Simulation summary

ZrMo2Se4Te2 [Cm] / optB88-vdW (remark: doubtful: it includes the strain energy of another functional's geometry) / formation enthalpy: -0.63 eV per atom
Sc3Ru2Pt [P4/mmm] / LDA (remark: doubtful: it includes the strain energy of another functional's geometry) / formation enthalpy: -0.81 eV per atom
kesterite Cu2ZnGeTe4 / MACE-MPA-0+D3(BJ) (machine-learned potential) / formation enthalpy: -0.11 eV per atom
hexagonal Hf4NiGaN2 [P-6m2] / RPA@r2SCAN / formation enthalpy: -1.02 eV per atom